| Compound | Space group | Case | Method | Remark | Result |
|---|---|---|---|---|---|
| amorphous SiO2 with a surface Si-CH3 density of 4.1 nm⁻² | - | N atom (in a molecule with no bond to the surface; bonded to H and 2 C; donating an H bond to O) of intact adsorbed imidazole, surface concentration Γ = 0.69 nm⁻² | r2SCAN+rVV10 | one small patch, and a learned potential made the glass | internuclear distance of the nitrogen-hydrogen bond 1.01 Å; distance from N to its nearest bonded C neighbour 1.36 Å; length of the longest nitrogen–carbon bond 1.37 Å; H···O hydrogen-bond length (as donor) 2.10 Å; height relative to the topmost heavy atom of the surface before adsorption -2.1 Å |
| N2O adsorbed on the W (110) facet | - | - | optB88-vdW//rev-vdW-DF2 | the same calculation in rev-vdW-DF2 missed its lab check; some starts fell apart, so it may be short-lived | adsorption energy E_ads (negative = bound) -0.72 eV; energy of formation from NH3(g), H2O(g) and H2(g) 3.58 eV |
| (La, Ga) co-substituted perovskite SrTiO3 (1 La on Sr sites and 1 Ga on Ti sites per 8 formula units) | - | space group P1, single quasi-random configuration, relaxed stress-free cell | r2SCAN+rVV10 | not checked against measurements; its symmetry isn't settled | O weight at the valence band maximum (VBM) 0.97; Ti character of the CBM 0.94 |
| substrate-free HfO2 film with a thickness of 6 cation layers, cut parallel to the (100) plane of the polar Pca21 crystal | - | polar axis [001], H2O-covered surfaces (1 H2O/25 Å² each) | HSE06 on r2SCAN+rVV10 geometries | not checked against measurements; sensitive to the arrangement of H | absolute vacuum-level difference between the two surfaces 0.00 eV; ionization energy shift with respect to the bare film (referenced to the bulk band edge, average of both faces) -0.81 eV |
| dissociative attachment process e + W(O)H → O + WH⁻ in the gas phase | - | - | r2SCAN-D4//ωB97X-D3(BJ) | not checked against measurements | thermochemical onset at 0 K 6.47 eV |
| Ag | Fm-3m, No. 225 | isolated [100] wire in vacuum, 1.31 nm in diameter,, 32 atoms per unit cell | PBEsol + non-self-consistent spin-orbit coupling on rescaled r2SCAN geometries | - | density of states at the Fermi level 0.342 states/(eV atom) |
| rs-AlN with 12.5 cation% Zn and 12.5 cation% Zr | - | no applied stress, one SQS realization with cell contents Al36Zn6Zr6N48 | r2SCAN | the same calculation in r2SCAN+rVV10 missed its lab check | total energy relative to the wurtzite structure 314.1 meV per formula unit |
| gas-phase dissociative electron attachment e⁻ + SnMe2(SiH3) → SnMe2⁻ + SiH3 | - | - | r2SCAN-D4//ωB97X-D3(BJ) | not checked against measurements | thermochemical onset at 0 K 0.77 eV |
| SnCl3⁺ formation from gas-phase SnHCl3 (e⁻ + SnHCl3 → SnCl3⁺ + H + 2e⁻) | - | - | CCSD(T)//ωB97X-D3(BJ) | not checked against measurements | thermochemical onset at 0 K 11.64 eV |
| GaN | - | N vacancy (V_N), lowest formation energy configuration for each q | r2SCAN | one charge would lose its carrier to a band; not checked against measurements | (+1/+3) transition level above the valence band -0.20 eV; pressure coefficient of the energy separation from the VBM up to the (+3/+1) level -42 meV/GPa; shift per unit pressure of the (+3/+1) trap depth measured from the conduction band edge, E_C − E_T 77 meV/GPa |
| hydrogen-terminated Si(001) 2×1 surface | - | band of the rock of BH2 bonded to two Ge (one mode per cell) at the reacting site after the step BH3(g) + H* → BH2* + H2(g) (at a surface Ge atom next to Ge), 2.4 nm² supercell | PBEsol | not checked against measurements; the product may have lower forms | infrared band strength per cell for out-of-plane polarisation 0.0 km/mol |
| beta-Si3N4 | - | Ta atom occupying a Si lattice site (Ta_Si), charge +1, atom: N with 2 Si at 1.75 Å and 1 Ta at 1.92 Å, 1.9 Å from the defect | PBEsol ΔSCF on r2SCAN geometries | such values missed their lab check | N 1s core-level shift relative to the same site in the perfect crystal 0.68 eV; N 1s core-level binding energy shift relative to the average over N sites in the perfect crystal 0.78 eV |
| isolated Mo adatom on Ru(0001) with 25% Zn in the top layer | - | - | PBEsol | the same calculation in r2SCAN+rVV10 missed its lab check on metal adatoms; the added element's arrangement is assumed | energy of adsorption from the free atom (negative for stable adsorption) -6.276 eV |
| InGaZnO4:Ge (R3m, 11.1% substitution on the Zn site, [Ge] = 1.4×10²¹ cm⁻³) | - | gallium and zinc occupying different crystal layers, neutral dopant superlattice, r2SCAN cell parameters of the undoped host, SOC excluded | r2SCAN | not checked against measurements | VBM shift upon doping, with host-core alignment -0.165 eV; VBM spectral weight 71 %; proportion of the VBM wavefunction residing on Ge 0.1 %; dopant-induced CB edge shift (host-core reference) -0.191 eV; spectral weight retained by the conduction band edge 97 %; Ge character of the CBM 2.2 % |
| gaseous GeMe(NH2)3 | - | name: triamino(methyl)germane | binary-encounter-Bethe (BEB) theory on Hartree-Fock orbitals with an ωB97M-V threshold | not checked against measurements | total electron-impact ionization cross section at 10 eV 0.122 Å²; total electron-impact ionization cross section at 12 eV 0.582 Å²; total electron-impact ionization cross section at 15 eV 1.81 Å²; total electron-impact ionization cross section at 20 eV 4.68 Å²; total electron-impact ionization cross section at 30 eV 9.04 Å²; total electron-impact ionization cross section at 50 eV 12.8 Å² |
| Cl substituting for Si at the coincidence interface of Pnma NiSi(010) with two sheets of graphene | - | 1.13 nm² per solute atom, 4:21 coincidence of surface unit cells, 12.6° in-plane rotation, strain in graphene of 2.4% and 1% | rev-vdW-DF2 | not checked against measurements; an idealized interface, with no sites tried inside the graphene; the solute relaxes over 1 Å off that site | solute binding energy at the most stable site relative to a substitutional site in bulk NiSi, negative if bound -3.32 eV |